First-principles data

- I adatom on Al-terminated Al$_{3}$Ta(110) at an Al precoverage of 17.2 nm⁻², supercell area of 1.4 nm²: rev-vdW-DF2 shortest I–Al bond length between adsorbate and surface 2.76 Å